{"formula": "NaAsS2", "sg": "C2/c", "case": "(001) surface, 13.7 Å film", "xc": "MACE-MPA-0 (machine-learned potential)", "surface energy [J/m2]": 0.13}
{"formula": "perovskite CaRuO₃(0 0 1) surface", "case": "5.3 Å thick", "xc": "HSEsol", "remark": "doubtful: it includes the strain energy of another functional's geometry", "surface energy [J/m2]": 1.41}
{"formula": "Cu₂HfP₂(0001) surface", "sg": "P-3m1, trigonal", "case": "12.1 Å thick", "xc": "HSE06", "remark": "doubtful: it includes the strain energy of another functional's geometry", "surface energy [J/m2]": 0.62}
{"formula": "Y₂ZnAl(1 1 0) surface", "sg": "Fm-3m, cubic", "case": "12.6 Å thick", "xc": "mBEEF", "remark": "doubtful: it includes the strain energy of another functional's geometry", "surface energy [J/m2]": 1.15}
{"formula": "AcZn₂VN₄(1 0 0) surface", "sg": "I-42m, tetragonal", "case": "13.4 Å thick", "xc": "r2SCAN", "surface energy [J/m2]": 1.40}
{"formula": "Co₄ZnGa₃(11-20) surface", "sg": "R-3m, rhombohedral", "case": "6.0 Å thick", "xc": "PBEsol", "surface energy [J/m2]": 2.00}
{"formula": "Ti₃ZnN(10-10) surface", "sg": "P6₃/mmc, hexagonal", "case": "4.9 Å thick", "xc": "PET-OMAD-S (machine-learned potential)", "surface energy [J/m2]": 1.75}
{"formula": "Rb2VSe5", "sg": "C2", "case": "(001) surface, 4.9 Å film", "xc": "r2SCAN+rVV10", "remark": "not the ground state; doubtful: it includes the strain energy of another functional's geometry", "surface energy [J/m2]": 0.26}
{"formula": "Ba₂LuWO₆(1 1 0) surface", "sg": "Fm-3m, cubic", "case": "11.7 Å thick", "xc": "PET-OMat-S (machine-learned potential)", "surface energy [J/m2]": 1.09}
{"formula": "Ti₂CrIr(1 1 0) surface", "sg": "Fm-3m, cubic", "case": "6.4 Å thick", "xc": "PBEsol", "surface energy [J/m2]": 2.72}
{"formula": "Hf₂Si(10-10) surface", "sg": "P-62m, hexagonal", "case": "12.5 Å thick", "xc": "SevenNet-l3i5 (machine-learned potential)", "surface energy [J/m2]": 1.65}
{"formula": "ordered Hf₂Ge₀.₅Si₀.₅(1 0 0) surface", "sg": "I422, tetragonal", "case": "6.5 Å thick", "xc": "r2SCAN", "surface energy [J/m2]": 2.69}
{"formula": "NbRh₅(1 0 0) surface", "sg": "Cmmm, orthorhombic", "case": "3.8 Å thick", "xc": "PBEsol", "surface energy [J/m2]": 2.90}
{"formula": "Ag2HgGeS3Se", "sg": "Cm", "case": "(010) surface, 4.0 Å film", "xc": "r2SCAN+SOC", "remark": "doubtful: it includes the strain energy of another functional's geometry", "surface energy [J/m2]": 0.39}
{"formula": "Sc₅Ir₄Ga(1 1 0) surface", "sg": "P4/mmm, tetragonal", "case": "6.8 Å thick", "xc": "SG4", "remark": "doubtful: it includes the strain energy of another functional's geometry", "surface energy [J/m2]": 1.87}
{"formula": "Ba₂CoB₂O₆(0 1 0) surface", "sg": "C2/m, monoclinic", "case": "7.9 Å thick", "xc": "r2SCAN", "remark": "not the ground state", "surface energy [J/m2]": 0.97}
{"formula": "Ru₂CoNi₂Al₃(11-20) surface", "sg": "R3m, rhombohedral", "case": "10.2 Å thick", "xc": "r2SCAN", "surface energy [J/m2]": 2.15}
{"formula": "Ni₄AgS₈(0 0 1) surface", "sg": "F-43m, cubic", "case": "9.6 Å thick", "xc": "MS-B86bl", "remark": "doubtful: it includes the strain energy of another functional's geometry", "surface energy [J/m2]": 0.20}
{"formula": "CaRhBi₂(1 0 0) surface", "sg": "P4/nmm, tetragonal", "case": "9.0 Å thick", "xc": "PBEsol", "surface energy [J/m2]": 0.64}
{"formula": "LaCu₂P₂(10-11) surface", "sg": "P-3m1, trigonal", "case": "12.1 Å thick", "xc": "HSE06", "remark": "doubtful: it includes the strain energy of another functional's geometry", "surface energy [J/m2]": 0.55}
{"formula": "TaWMo₂P₄(11-20) surface", "sg": "P3m1, trigonal", "case": "8.1 Å thick", "xc": "HSE06", "remark": "doubtful: it includes the strain energy of another functional's geometry", "surface energy [J/m2]": 2.74}
{"formula": "TaPd₂Cu(1 0 0) surface", "sg": "I4/mmm, tetragonal", "case": "7.7 Å thick", "xc": "rev-vdW-DF2", "surface energy [J/m2]": 2.38}
{"formula": "Hf₃Co₂Au₃(10-10) surface", "sg": "P-62m, hexagonal", "case": "12.0 Å thick", "xc": "PBEsol", "surface energy [J/m2]": 2.46}
{"formula": "CaMgAgGa", "sg": "F-43m", "case": "(110) surface, 12.2 Å film", "xc": "vdW-DF3-opt2", "remark": "doubtful: it includes the strain energy of another functional's geometry", "surface energy [J/m2]": 0.84}
{"formula": "ordered HgSe₀.₆Te₀.₄(1 0 0) surface", "sg": "Imm2, orthorhombic", "case": "8.9 Å thick", "xc": "PET-OMAD-S+D3(BJ) (machine-learned potential)", "remark": "doubtful: the cells may differ in a second way, such as a distortion that only some of them made, so their differences needn't come from the stated change", "surface energy [J/m2]": 0.37}
{"formula": "Ru2Co2NiAl5", "sg": "R-3m", "case": "(11-20) surface, 6.1 Å film", "xc": "r2SCAN", "surface energy [J/m2]": 2.41}
{"formula": "BaPt₂Al₂(1 0 0) surface", "sg": "P4/nmm, tetragonal", "case": "4.4 Å thick", "xc": "HSE06", "remark": "doubtful: it includes the strain energy of another functional's geometry", "surface energy [J/m2]": 0.80}
{"formula": "Y₃PtZn₂(10-10) surface", "sg": "P-3m1, trigonal", "case": "8.5 Å thick", "xc": "r2SCAN", "surface energy [J/m2]": 1.22}
{"formula": "Nb6MoCr", "sg": "I4/mmm", "case": "(100) surface, 11.3 Å film", "xc": "LDA", "remark": "doubtful: it includes the strain energy of another functional's geometry", "surface energy [J/m2]": 2.75}
{"formula": "Ta₂Pt₄Ni₃(0 0 1) surface", "sg": "C2/m, monoclinic", "case": "15.1 Å thick", "xc": "HSE06", "remark": "doubtful: it includes the strain energy of another functional's geometry", "surface energy [J/m2]": 2.51}
{"formula": "MnBiS₂Br(1 0 0) surface", "sg": "C2/m, monoclinic", "case": "6.2 Å thick", "xc": "PET-OMat-S (machine-learned potential)", "remark": "not the ground state", "surface energy [J/m2]": 0.35}
{"formula": "AuAg₂S₂(1 0 1) surface", "sg": "I4/mmm, tetragonal", "case": "7.2 Å thick", "xc": "vdW-DF-C09", "remark": "doubtful: it includes the strain energy of another functional's geometry", "surface energy [J/m2]": 0.64}